Simulation summary

formula  symmetry  system  method  E_vac − E_F [eV]  observed
Nb4BeSi  P4/mcc, #124  (100) facet  DFT (r2SCAN)  4.32  -
ScNi2Pd4  Cmmm, #65  (171) facet  DFT (r2SCAN)  4.52  -
CaNi4Ga2  P42/mnm, #136  (210) facet, without spin polarization  DFT (r2SCAN)  3.50  -
OsCu2Zn3  Cmmm, #65  (311) facet  DFT (r2SCAN)  4.84  -
Mo3Mn  P4/mmm, #123  (101) facet  DFT (r2SCAN)  4.26  -
BaSnGe  P-3m1, #164  (0001) facet  DFT (r2SCAN)  1.66  -
ScTi2N  Cmmm, #65  (100) facet  DFT (r2SCAN)  3.74  -
half-Heusler YNiSb  -  (100) facet, without spin polarization  DFT (r2SCAN)  3.35  -
Cs3PdPb4  Pmmn, #59  (110) facet  DFT (r2SCAN)  1.82  -
V4Rh  C2/m  (111) surface  DFT (r2SCAN)  4.82  -
Li2Hf2RhPtAlSn  R3m  (11-20) surface  DFT (r2SCAN)  3.33  -
ScBP2  I-42d, #122  (102) facet  DFT (r2SCAN)  4.39  -
VFeP  Pnma  (210) surface  DFT (r2SCAN)  4.60  -
V6SiC3  P21/m, #11  (20-1) facet  DFT (r2SCAN)  4.30  -
V3SnC  Pm-3m, #221  (211) facet  DFT (r2SCAN)  4.31  -
Mn2GaGe  P4/mmm, #123  (102) facet  DFT (r2SCAN)  4.27  -
Co2Zn2Al  I4/mmm, #139  (001) facet  r²SCAN+rVV10  3.91  -
Ta9Ir2Cu  P-3c1  (10-12) surface  DFT (r2SCAN)  4.02  -
TiMnRu2  Fm-3m, #225  (221) facet  DFT (r2SCAN)  4.15  -
Nb2WCoB3  Cmcm  (170) surface  DFT (r2SCAN)  4.14  -
FeBeSi  Pnma, #62  (001) facet, without spin polarization  DFT (r2SCAN)  3.85  -
CoSi  P21/c, #14  (10-2) facet, without spin polarization  DFT (r2SCAN)  4.94  CoSi (P213): work function = 4.87 eV (polycrystal)
Hf5Zn4  I4/mmm  (101) surface  DFT (r2SCAN)  4.00  -
MnIrAl2  P4/mmm, #123  (103) facet  DFT (r2SCAN)  4.25  -